{"formula": "rhombohedral Zn₆Sc₅N₉", "sg": "R3̄m", "xc": "DFT (r2SCAN)", "formation energy [eV/atom]": -1.09}
{"formula": "trigonal B₄O₃N₂", "sg": "P31m", "xc": "DFT (r2SCAN)", "formation energy [eV/atom]": -2.00}
{"formula": "rhombohedral HfV₄O₁₂", "sg": "R3̄", "xc": "hybrid DFT (HSE06)", "formation energy [eV/atom]": -2.60}
{"formula": "hexagonal CaNi₃O₆", "sg": "P6₃22", "xc": "r2SCAN+U", "formation energy [eV/atom]": -1.41}
{"formula": "hexagonal Li₁₁Mg₂N₅", "sg": "P6₃/mmc", "xc": "DFT (r2SCAN)", "formation energy [eV/atom]": -0.53}
{"formula": "monoclinic In₈Ge₇O₂₄(CO₄)", "sg": "Cm", "xc": "DFT (r2SCAN)", "formation energy [eV/atom]": -1.76}
{"formula": "rhombohedral La₃SbN", "sg": "R3̄m", "xc": "DFT (r2SCAN)", "formation energy [eV/atom]": -1.24}
{"formula": "tetragonal TiTa₂W₅In", "sg": "P4/nmm", "xc": "DFT (r2SCAN)", "formation energy [eV/atom]": -0.09}
{"formula": "CsNaIn2O4", "sg": "R-3m", "xc": "r2SCANh", "formation energy [eV/atom]": -1.73}
{"formula": "orthorhombic CoVO₄", "sg": "Cmcm", "xc": "r2SCANh", "formation energy [eV/atom]": -2.00}
{"formula": "Sc2Os", "sg": "I4/mcm", "xc": "DFT (r2SCAN)", "formation energy [eV/atom]": -0.37}
{"formula": "Ba8Hf3Ta4O24", "sg": "I4/mmm", "xc": "DFT (r2SCAN)", "formation energy [eV/atom]": -3.42}